{"formula": "inverse spinel magnesium gallium oxide", "sg": "Imma, No. 74", "case": "[010] axis strained uniaxially by -0.8%", "xc": "MACE-MPA-0 (machine-learned potential)", "volume per atom [A^3/atom]": 10.5}
{"formula": "HfNi2Si2", "sg": "I4/mmm", "xc": "r²SCAN", "calculated band gap [eV]": 0.00}
{"formula": "Al2GaN3", "sg": "P3m1, No. 156", "case": "+1% biaxial strain parallel to (0001)", "xc": "PBE+D3(BJ)", "volume per atom [A^3/atom]": 11.2}
{"formula": "tantalum(IV) selenide", "case": "freestanding sheet, ε = +1.5% along the shortest lattice translation, zero transverse strain", "xc": "r²SCAN", "calculated band gap [eV]": 0.00}
{"formula": "Ir2Mn5Mo", "sg": "Amm2, No. 38", "case": "+1.6% biaxial strain parallel to (010)", "xc": "BLYP", "D(E) averaged from about 0.2 eV below to about 0.2 eV above EF [states/eV per atom]": 1.160}
{"formula": "ordered Sn0.375Si0.125Ge0.5", "sg": "P3m1, No. 156", "case": "-1.2% biaxial strain parallel to (11-20)", "xc": "GGA-PBEsol", "volume per atom [A^3/atom]": 26.1}
{"formula": "NbTa2Si6", "sg": "C222, No. 21", "case": "pressurized to 7.5 GPa", "xc": "GGA-PBE", "DOS(EF) [states/eV per atom]": 0.348}
{"formula": "Sn3Y", "sg": "Fm-3m, No. 225", "case": "pressurized to 3 GPa", "xc": "GGA-PBEsol", "D(E) averaged from about 0.2 eV below to about 0.2 eV above EF [states/eV per atom]": 0.702}
{"formula": "Ca2H3NO6", "sg": "P-62m", "xc": "GGA-PBEsol", "calculated smallest direct gap [eV]": 3.312}
{"formula": "LuAl3O6", "sg": "R3", "case": "on the lattice of GaAl3O6", "xc": "GGA-PBEsol", "calculated band gap [eV]": 5.70}
{"formula": "TiSSe", "sg": "P-3m1", "xc": "r2SCAN+SOC", "DOS(EF) [states/eV per atom]": 0.162}
{"formula": "Co2Pt3PdNi2", "sg": "Pmm2", "case": "-2% biaxial strain in the (100) plane", "xc": "GGA-PBE", "volume per atom [A^3/atom]": 13.2}
{"formula": "In3P2As", "sg": "P3m1, No. 156", "xc": "GFN1-xTB (tight binding)", "Hill shear modulus [GPa]": 20.19, "VRH Young's modulus [GPa]": 54.68, "second-order elastic constant C11 [GPa]": 92.99, "second-order elastic constant C12 [GPa]": 50.34, "second-order elastic constant C13 [GPa]": 43.07, "second-order elastic constant C33 [GPa]": 102.2}
{"formula": "NaB", "sg": "P6_3/mmc, No. 194", "xc": "HSEsol", "calculated band gap [eV]": 0.00}
{"formula": "Ga6TeS2Se3", "case": "sheet", "xc": "HSE06@PBE", "remark": "doubtful", "ionization potential [eV]": 6.23}
{"formula": "WO3", "sg": "P4/nmm", "xc": "PET-MAD-S 1.6 (machine-learned potential)", "frequency of the lowest Γ-point optical mode (negative values denote imaginary frequencies) [cm^-1]": -120.6}